rhombohedral CoPt2NiSc4 [R-3m] by PBEsol => formation enthalpy -0.83 eV atom⁻¹
monoclinic ordered PbS0.75Te0.25 [C2/c] by PET-OMat-S (machine-learned potential) => formation enthalpy -0.49 eV atom⁻¹
Cd3Mg2Se4Te [R3m] by r2SCAN+rVV10 => formation enthalpy -0.94 eV atom⁻¹
orthorhombic C5H7Cl2N5 [Pnma] by SevenNet-0+D3(BJ) (machine-learned potential) => formation enthalpy -0.31 eV atom⁻¹
tetragonal MnPt4Al5 [P4/mmm] by MACE-MPA-0 (machine-learned potential) => formation enthalpy -0.83 eV atom⁻¹
In3Al2PSb4 [Cm] by PET-OMat-S+D3(BJ) (machine-learned potential) => formation enthalpy -0.08 eV atom⁻¹
tetragonal Pt3Hf2Ca [P4/mmm] by r²SCAN => formation enthalpy -1.11 eV atom⁻¹
monoclinic AlCdCsP2 [C2/m] by HSE06 => formation enthalpy -0.45 eV atom⁻¹
monoclinic BiSnAg [Cm] by OFR2 (remark: doubtful: it includes the strain energy of another functional's geometry) => formation enthalpy 0.09 eV atom⁻¹
monoclinic AuLaCa2Te4 [P2/m] by PET-OMat-S (machine-learned potential) => formation enthalpy -1.20 eV atom⁻¹
monoclinic PbSi4C5 [Cm] by PET-OMat-S (machine-learned potential) => formation enthalpy 0.16 eV atom⁻¹
hexagonal PtEu [P6_3/mmc] by PET-OMat-S (machine-learned potential) => formation enthalpy -0.98 eV atom⁻¹
MgHg4S4Se [Imm2] by r²SCAN => formation enthalpy -0.49 eV atom⁻¹
Ag2HgGeS2Se2 [Fmm2] by MS2 (remark: doubtful: it includes the strain energy of another functional's geometry) => formation enthalpy -0.17 eV atom⁻¹
tetragonal PbSr4O5 [I4/mmm] by SevenNet-l3i5 (machine-learned potential) => formation enthalpy -2.38 eV atom⁻¹
orthorhombic Hf4O4TeS3 [Pmm2] by rev-vdW-DF2 => formation enthalpy -2.57 eV atom⁻¹
orthorhombic BiAuOS [Cmme] by HSE06 (remark: doubtful: it includes the strain energy of another functional's geometry) => formation enthalpy -0.59 eV atom⁻¹
cubic Ir2MnGe [Fm-3m] by PBEsol => formation enthalpy -0.11 eV atom⁻¹
hexagonal Li5Si [P-62m] by MACE-MPA-0 (machine-learned potential) => formation enthalpy -0.16 eV atom⁻¹
MgY2Pd3 [P4/mmm] by PBEsol => formation enthalpy -0.80 eV atom⁻¹
trigonal MoTa2S4Se2 [P3m1] by rev-vdW-DF2 => formation enthalpy -1.02 eV atom⁻¹
rhombohedral AlLaSe3 [R-3c] by PBEsol+D3 => formation enthalpy -1.39 eV atom⁻¹
tetragonal Cu3Mo2 [P4/nmm] by PET-OMat-S (machine-learned potential) => formation enthalpy 0.18 eV atom⁻¹
monoclinic ordered Mg0.5Hg0.5Se0.75S0.25 [Pm] by SevenNet-0 (machine-learned potential) => formation enthalpy -0.71 eV atom⁻¹
ScCo2Al5 [I4/mmm] by N12 => formation enthalpy -0.54 eV atom⁻¹
orthorhombic InTlAu2S4 [P222_1] by PBEsol => formation enthalpy -0.15 eV atom⁻¹
tetragonal AlZn2Hf5 [I4/mmm] by LDA (remark: doubtful: it includes the strain energy of another functional's geometry) => formation enthalpy -0.22 eV atom⁻¹
orthorhombic ordered Mg0.5Cd0.5S0.75Se0.25 [Cmm2] by GAM => formation enthalpy -0.77 eV atom⁻¹
orthorhombic SnRhSc [Pnma] by PBEsol => formation enthalpy -0.83 eV atom⁻¹
orthorhombic NiCo3MoSi7 [Pmm2] by MS2 (remark: doubtful: it includes the strain energy of another functional's geometry) => formation enthalpy -0.23 eV atom⁻¹
tetragonal CuLiSO4 [I-4] by PBEsol+D3(BJ) => formation enthalpy -1.44 eV atom⁻¹
tetragonal Cd2NF [I4_1/amd] by r2SCAN+D3(BJ) => formation enthalpy -0.71 eV atom⁻¹